DFT results

GaSe in P63/mmc, started as NiAs type; r²SCAN+rVV10 (remark: doubtful: it includes the strain energy of another functional's geometry); E − E(P63/mmc) 289.2 meV atom⁻¹
La4AsPBr4 in C2/m, no. 12; DFT (LDA); density of electronic states g(E) within roughly 0.4 eV on either side of the Fermi level 0.347 states/eV per atom